Computed values

We ran r2SCAN+rVV10 on the trigonal Ca$_{4}$Zn$_{2}$Te$_{3}$ (11$\bar{2}$8) surface (space group P$\bar{3}$m1, No. 164) and found that its work function φ is 3.54 eV.